DFT results

| Compound | Space group | Case | Method | Remark | Result | lab value |
|---|---|---|---|---|---|---|
| ReSeTe | F-43m | - | r2SCAN+rVV10 | - | mh* (harmonic average over directions) 0.416 m₀ | - |
| Eu2SO6 | C2/c | point defect H_i^0, 36 atoms per supercell | r²SCAN | - | mean density of states in a window of roughly ±0.4 eV centred on EF 0.330 states/eV per atom; spin polarisation of the electronic states near the Fermi level 100 %; total spin magnetic moment of the cell 49 Bohr magnetons; largest atomic spin magnetic moment 6.149 Bohr magnetons | - |
| SrNiF4 | Cmc21 | (010) surface, 21.5 Å film | GGA-PBEsol | not the ground state | E_surf 0.38 J m⁻² | - |
| ordered HgS0.25Te0.75 | P-4m2 | point defect Zn_Hg (next to 4 Te), substitution level 1/16 | GGA-PBEsol | - | substitution energy E_sub -0.48 eV | - |
| PtZn3 | I4/mmm | (100) surface, 7.5 Å thick film | r2SCAN+SOC | doubtful | workfunction 4.52 eV | - |
| TiV2NiSi2 | R-3m | (11-20) surface, 3.7 Å thick film | r²SCAN | - | E_surf 1.59 J m⁻² | - |
| Ca2IrInN | P4/mmm | point defect Mn_Ir, substitution level 1/6 | r2SCAN+rVV10 | doubtful | total spin magnetic moment of the cell 2.711 Bohr magnetons | - |
| Mg5Pd4Sn | P4/mmm | (110) surface, 8.8 Å film | r²SCAN | - | calculated band gap 0.00 eV | - |
| MoRu6Al5 | Immm | (001) surface, 12.7 Å thick film | DFT-LDA | doubtful: it includes the strain energy of another functional's geometry | E_surf 2.68 J m⁻² | - |
| HfZn3Ga3 | R-3m | point defect Pb_Ga, substitution level 1/12 | PET-MAD-S 1.6 (machine-learned potential) | - | substitution energy E_sub 0.84 eV | - |
| Ag4BiSb | F-43m | point defect Bi_Sb^0, 48-atom supercell, referenced to the pure elements | GGA-PBEsol | doubtful | E_form -0.26 eV | - |
| Ta8Ni | I4/mmm | (110) surface, 6.7 Å thick film | GGA-PBEsol | - | E_surf 2.84 J m⁻² | - |
| W2Se3Te | P2/m | As substituting for Te, 1 in 4 | vdW-DF2 | doubtful | total spin magnetic moment of the cell 0.001 Bohr magnetons; largest atomic spin magnetic moment 0.000 Bohr magnetons | - |
| InCl3 | - | atomically thin sheet | GW (G0W0 from PBEsol) | - | calculated band gap 6.94 eV | - |
| NbVS6 | P-1 | - | rev-vdW-DF2 | - | density 3.831 g/cm^3; average nearest-neighbor distance 2.212 angstrom; lattice parameter a 4.911 angstrom; unit cell dimension b 6.627 angstrom; c lattice constant 9.022 angstrom; avg. distance from Nb to its 8 NNs 2.551 angstrom | - |
| Ni6TiSi4 | P-6m2 | - | MACE-MPA-0 (machine-learned potential) | - | incompressibility 165 GPa | - |
| TaNi3 | R-3m | (0001) surface, 12.8 Å thick film | r2SCAN+rVV10 | - | E_surf 2.71 J m⁻² | - |
| BeZnS2 | Cm | (010) surface, 3.6 Å thick film | HSE | - | VBM depth below vacuum 7.14 eV | - |
| CsRbSb2S4 | C2 | (100) surface, 15.8 Å thick film | HSE | - | average nearest-neighbor distance 2.639 angstrom; slab thickness between the outermost nuclei 14.27 angstrom; minimum atomic pair distance r_min 2.390 angstrom | - |
| LaRhSn5 | P4/mmm | point defect Ga_Sn (11-fold site), substitution level 1/20 | HSE | doubtful: the cells may differ in a second way, such as a distortion that only some of them made, so their differences needn't come from the stated change | mean density of states in a window of roughly ±0.4 eV centred on EF 0.293 states/eV per atom | - |
| pyrochlore Ca2Ta2O7 | - | point defect Ag_Ta, substitution level 1/8 | OFR2 | doubtful: it includes the strain energy of another functional's geometry | substitution energy E_sub 11.85 eV | - |
| MgCu4P2 | P42/mnm | (001) surface, 5.6 Å thick film | r²SCAN | - | E_surf 1.04 J m⁻² | - |
| PbCd3S4 | Pm | point defect V_Pb^0, 32-atom supercell, referenced to the pure elements | r2SCAN+rVV10 | doubtful: it includes the strain energy of another functional's geometry | E_form 2.11 eV | - |
| Co2Pd3 | R-3m | (10-11) surface, 4.6 Å film | GGA-PBEsol | - | net magnetization 0.89 μ_B/atom | - |
| LaCoPoO6 | P312 | (11-20) surface, 5.2 Å thick film | HISS | - | net magnetization 0.22 μ_B/atom | - |
| Pt2Ni3CuAl6 | Cm | Au substituting for Pt (next to 8 Al, 1 Cu, 4 Ni and 1 Pt), 1 in 6 | r²SCAN | - | lattice parameter a 12.55 angstrom; unit cell dimension b 4.174 angstrom; c lattice constant 7.269 angstrom; average bond length at the dopant site (14 nearest neighbors) 2.774 angstrom; atomic volume change ΔΩ/Ω0 0.649 % | - |
| CuSiO3 | Pmma | - | LDA+U | not the ground state | calculated energy gap between occupied and unoccupied states 1.319 eV | - |
| ScRhPt2 | P4/mmm | - | HSE | - | mean density of states in a window of roughly ±0.4 eV centred on EF 0.597 states/eV per atom | - |
| Hg2ZnO3 | Cmc21 | - | EV93 | - | calculated band gap 0.00 eV | - |
| CrIr4 | I4/m | (001) surface, 5.7 Å thick film | r2SCAN+rVV10 | - | workfunction 5.28 eV | - |
| Hf2InC | R3m | (11-20) surface, 4.9 Å thick film | r2SCAN+SOC | - | calculated band gap 0.00 eV | bulk Hf2InC (211 MAX phase, P63/mmc): band gap 0 eV (a metal, no gap) |
| BaCaZnAs2 | Cmc21 | (010) surface, 8.5 Å thick film | mBEEF | - | VBM depth below vacuum 2.36 eV | - |